Computed values

* gaseous pyrrole: binary-encounter-Bethe (BEB) theory on Hartree-Fock orbitals with an ωB97M-V threshold (remark: not checked against measurements) electron-impact ionization rate constant (Maxwellian EEDF, Te = 2 eV) 5.6e-16 m³/s, electron-impact ionization rate constant (Maxwellian EEDF, Te = 3 eV) 3.4e-15 m³/s, electron-impact ionization rate constant (Maxwellian EEDF, Te = 5 eV) 1.7e-14 m³/s, electron-impact ionization rate constant (Maxwellian EEDF, Te = 10 eV) 7.9e-14 m³/s
* gaseous BaCl2, name: barium dichloride: binary-encounter-Bethe (BEB) theory on Hartree-Fock orbitals with an ωB97M-V threshold (remark: not checked against measurements; too low, as an outer core shell is left out) electron-impact ionization rate constant (Maxwellian EEDF, Te = 2 eV) 6.1e-16 m³/s, electron-impact ionization rate constant (Maxwellian EEDF, Te = 3 eV) 4.5e-15 m³/s, electron-impact ionization rate constant (Maxwellian EEDF, Te = 5 eV) 2.5e-14 m³/s, electron-impact ionization rate constant (Maxwellian EEDF, Te = 10 eV) 1.1e-13 m³/s
* gaseous SiH2(NSi2H6), name: (disilylamido)dihydridosilicon: binary-encounter-Bethe (BEB) theory on Hartree-Fock orbitals with an ωB97M-V threshold (remark: not checked against measurements) electron-impact ionization rate constant (Maxwellian EEDF, Te = 2 eV) 5.2e-16 m³/s, electron-impact ionization rate constant (Maxwellian EEDF, Te = 3 eV) 3.4e-15 m³/s, electron-impact ionization rate constant (Maxwellian EEDF, Te = 5 eV) 2.1e-14 m³/s, electron-impact ionization rate constant (Maxwellian EEDF, Te = 10 eV) 1e-13 m³/s
* gaseous Zr(NMe2)3, name: tris(dimethylamido)zirconium: binary-encounter-Bethe (BEB) theory on Hartree-Fock orbitals with an ωB97M-V threshold (remark: not checked against measurements; Hartree-Fock's electronic state may differ from DFT's) electron-impact ionization rate constant (Maxwellian EEDF, Te = 2 eV) 2.6e-15 m³/s, electron-impact ionization rate constant (Maxwellian EEDF, Te = 3 eV) 1.1e-14 m³/s, electron-impact ionization rate constant (Maxwellian EEDF, Te = 5 eV) 4.9e-14 m³/s, electron-impact ionization rate constant (Maxwellian EEDF, Te = 10 eV) 2.1e-13 m³/s